DFT results

When a neutral Al vacancy (site 2 of 6) in Al6NP4As (Pm) (24-atom cell) is calculated with HSE06, the calculated widest band gap in the vicinity of the Fermi level is 0.519 eV and the calculated E_LUMO − E_HOMO is 0.000 eV. We ran HSE06 on a neutral W antisite on the Zr site (W_{Zr}) in BaZrWN₄ (P2₁/m, No. 11) (28-atom host supercell) and found that its calculated widest band gap in the vicinity of the Fermi level is 1.627 eV and its calculated E_LUMO − E_HOMO is 1.144 eV. When Gd substituting for Hf in cotunnite HfO2 (Pnma) (25% Gd) is calculated with PBE0, the calculated widest band gap in the vicinity of the Fermi level is 3.567 eV, the total magnetic moment per cell is 6 Bohr magnetons and the maximum local spin moment is 6.833 Bohr magnetons. As measured, undoped HfO2 (amorphous) has a band gap of 5.7 eV (electron energy loss spectroscopy). When BaPbHf₂O₆ (Pmm2, No. 25) is calculated with r2SCAN, the calculated widest band gap in the vicinity of the Fermi level is 4.063 eV and the calculated E_LUMO − E_HOMO is 4.063 eV. We ran r2SCAN on N-site Ge (Ge_{N}) in Ba₃ZnN₂O (P4/mmm, No. 123) (1/8 substitution) and found that its calculated widest band gap in the vicinity of the Fermi level is 0.633 eV and its calculated E_LUMO − E_HOMO is 0.000 eV. When Mg-site Ga (Ga_{Mg}) in magnesium cyanamide (R3̄m, No. 166) (6.25% Ga substitution) is calculated with HSEsol, the calculated widest band gap in the vicinity of the Fermi level is 2.841 eV, the calculated E_LUMO − E_HOMO is 0.839 eV, the total magnetic moment per cell is 1 Bohr magnetons and the maximum local spin moment is 0.286 Bohr magnetons. When O-site Se (Se_{O}) (2-fold site) in CuSO₃ (C2/m, No. 12) (1/18 substitution) is calculated with r2SCAN+D3(BJ), the calculated widest band gap in the vicinity of the Fermi level is 2.344 eV and the calculated E_LUMO − E_HOMO is 0.735 eV. We ran AK13 on the neutral Ag vacancy (V_{Ag}) in AgGaGeSe₄ (I4̄, No. 82) (56-atom host supercell) and found that its calculated widest band gap in the vicinity of the Fermi level is 2.165 eV and its calculated E_LUMO − E_HOMO is 0.000 eV. As measured, undoped AgGaGeSe4 (tetragonal) has a band gap of 2.27 eV.